Calculations on the conversion of adsorbed TiI4 and adsorbed AlI3 into adsorbed AlI4 and adsorbed TiI3 on Al-terminated Al3Ti(110) with r2SCAN+rVV10//rev-vdW-DF2 (remark: this method puts whole depositions too far uphill; may include the slab's own magnetism; a pose with a barely broken bond is lower) yield a reaction energy with each species adsorbed separately of 1.05 eV.
Calculations on SiClF* → SiF* + Cl* on the Si-terminated tetragonal MoSi2(112) surface with optB88-vdW//rev-vdW-DF2 (remark: not checked against measurements; the surface itself rearranges) yield a reaction energy with each species adsorbed separately of -0.10 eV.
Calculations on the reaction AlHCl* → AlCl* + H* on Co(0001) with r2SCAN+rVV10//rev-vdW-DF2 (remark: this method puts whole depositions too far uphill) yield a reaction energy with each species adsorbed separately of -0.88 eV.
Calculations on the reaction O-H* + MoCl5 → O-MoCl4* + HCl at a full inhibitor layer of butylphosphonic acid (bound by BuPO3H2 + OH* → PC4H10O3* + H2O; 3.4 per nm²), less one molecule per cell, on a-SiO2 slab with 4.1 surface OH per nm² (in-plane cell area 1.45 nm²) with HSE06-D3(BJ)//r2SCAN+rVV10 (remark: not checked against measurements; one patch of a glass that a learned potential made; the slab has a lower form) yield a ΔEr for forming the adsorbed products from the non-interacting reactants of -1.12 eV.
Calculations on the reaction Ni(CH3N(CH3)CH2CHN(CH3)CH3)Cl2* → NiCl2* + CH3N(CH3)CH2CHN(CH3)CH3* on Al/Ni-terminated NiAl(110) with RPBE//rev-vdW-DF2 (remark: this method puts whole depositions too far uphill) yield a reaction energy with each species adsorbed separately of -0.24 eV.
With r2SCAN+rVV10//rev-vdW-DF2, we obtain for the reaction cyclo[C(CH(CH3)2)CHCHC(CH3)(O)CHCH]* + O* → cyclo[C(CH(CH3)2)CHCC(CH3)(O)CHCH]* + OH* on Ru(10-15) (remark: not checked against measurements) a reaction energy with each species adsorbed separately of 0.18 eV.
Calculations on the reaction CHCCH* → CHC* + CH* on Mo(110) with r2SCAN+rVV10//rev-vdW-DF2 (remark: not checked against measurements) yield a reaction energy with each species adsorbed separately of -0.92 eV.
With PBE0-D3(BJ) on r2SCAN+rVV10 geometries, we obtain for the reaction B-N + NH3 → B-NH2 + H-N of one molecule with one B-N bond in amorphous sp² network of BN (one typical bond, r = 1.46 Å, θ(B–N–B) = 106°/128° to it, nearest neighbors of attacked B: 3 N, of leaving N: 3 B) (remark: the same calculation in r2SCAN+rVV10 missed its lab check on reaction energies; the glass is a bond-switching model; other bonds change too) a reaction energy relative to the gas-phase molecule and the pristine glass (negative = exothermic) of 0.05 eV.
Calculations on the reaction HfCp2Cl2 → Hf(C5H5)2Cl* + Cl* (HfCp2Cl2 = dichlorobis(cyclopentadienyl)hafnium) on bare (110) face of tungsten (in-plane cell area 1.13 nm²) with r2SCAN+rVV10 (remark: not checked against measurements) yield a reaction energy from the separated reactants to the adsorbed products, with the surface annealed of -2.80 eV.
Calculations on the ligand transfer F* + Al(CH3)3 → CH3* + AlF(CH3)2, which hands CH3 to a top Ga atom (originally bonded to 3 F and 2 O; already with 2 CH3 in place of as many F; already 2.8 Å from its original site) on fluorinated beta-Ga2O3(010), 11.6 F/nm² (1.37 nm² slab cell) with HSE06-D3(BJ)//r2SCAN+rVV10 (remark: not checked against measurements; a surface atom is also pulled from its site; other bonds change too; the surface is metastable, as it has a lower form) yield a net reaction energy including product desorption, relative to the separated reactants of -0.18 eV and a product desorption energy of 1.15 eV.
With HSE06-D3(BJ)//r2SCAN+rVV10, we obtain for the etch step (*Ge)2(*SiH)GeH + F2(g) → (*Ge)(*SiH)GeHF + *GeF (F2 breaking the Ge-Ge back bond) on Si0.5Ge0.5(100) (2×1) reconstruction with one H on each atom of the dimers (1.22 nm² slab cell) (remark: not checked against measurements; one random arrangement of the alloy) a ΔE from the separated reactants to the product of -5.31 eV.
With HSE06-D3(BJ)//r2SCAN+rVV10, we obtain for the reaction MoF6 → MoF5* + F* (dissociative adsorption) on uncovered (0001) face of alpha-phase Al2O3 (in-plane supercell area 1.37 nm²) (remark: not checked against measurements; other bonds change too) a ΔE_rxn from the separated reactants to the product of -4.28 eV.
Calculations on the reaction C2H5* → C2H4* + H* on Al/Ir-terminated IrAl(110) with optB88-vdW//rev-vdW-DF2 (remark: not checked against measurements) yield a reaction energy with each species adsorbed separately of -0.52 eV.
With rev-vdW-DF2, we obtain for the surface reaction BHN(C(CH3)(NCH3))(CH3)(ads) → BN(C(CH3)(NCH3))(CH3)(ads) + H(ads) on Ir(111) (remark: not checked against measurements) a reaction energy with each species adsorbed separately of -0.63 eV.
With RPBE//rev-vdW-DF2, we obtain for the reaction Al(CH3)Cl* → AlCl* + CH3* on Al/Sc-terminated Al3Sc(111) (remark: this method puts whole depositions too far uphill) a reaction energy with each species adsorbed separately of 0.36 eV.
Calculations on CH3CH(CH3)NC(CH3)N* → CH3CH(CH3)NCCH3* + N* on the Al-terminated θ-CuAl2(001) surface with rev-vdW-DF2 (remark: not checked against measurements) yield a reaction energy with each species adsorbed separately of 0.09 eV.